DFT results

Q: What does LAK on r²SCAN geometries give for an O atom (bonded to 2 In and 1 Ga; 3.28 Å from the defect) at interstitial H (charge -1; as a hydroxyl; nearest metals Zn at 2.3 Å, Ga at 2.3 Å, In at 2.6 Å, Ga at 2.7 Å and Ga at 3.2 Å) in am-InGaZnO$_4$ (remark: such values missed their lab check; a learned potential made the glass; it may ionize in a larger cell; metals trap two of the electrons, and in HSE06 such forms are almost never as stable as charge +1; includes a lasting rearrangement of the glass)?
A: The quadrupole coupling C_Q of ¹⁷O is 5.58 MHz.